First-principles data

Calculations on Rb₂Cd₂F₄BrCl (space group I4mm) (at 0.5 GPa) with GGA-PBEsol yield a computed direct gap Eg,dir of 3.052 eV.
With GGA-PBEsol, we obtain for InSnIBr₂ (space group C2/m) a hole effective mass (harmonic mean over directions) of 0.529 mₑ, a G_Hill of 5.41 GPa, an E_VRH of 14.07 GPa, a highest zone-center phonon frequency of the computed cell of 154.7 cm^-1, a formation energy referenced to the C2/m phases of InSnI₃ and InSnBr₃ of 2.683 meV per atom and a Poisson's ratio νH in the Hill approximation of 0.301.
Calculations on Na₂CrOCl₅ (space group Cm) with HSE06 yield a formation energy of -1.37 eV atom⁻¹.
With r²SCAN, we obtain for Zr₂W (space group C2/m) (on the lattice of Ti2W) an average DOS within approximately ±0.2 eV of the Fermi level of 1.043 states/eV per atom.
With v2-sregTM, we obtain for HfNbCSi (space group Pmn2₁) an average DOS within approximately ±0.2 eV of the Fermi level of 0.495 states/eV per atom.
Calculations on Na2MgSnTe4 (space group P2/m) with r²SCAN (remark: without LO-TO splitting) yield a maximum zone-center phonon frequency (no LO-TO splitting) of 217 cm^-1.
Calculations on WVN (space group P2/m) with GGA-PBEsol yield a longitudinal sound velocity vl (polycrystalline) of 6.090 km s⁻¹, an aggregate shear-wave velocity VS of 2.996 km s⁻¹ and an elastic-constant Debye temperature TD of 450.3 K.
Calculations on Sc₄Ga₂N (space group I4/mmm) with GGA-PBEsol yield a compression modulus of 93 GPa.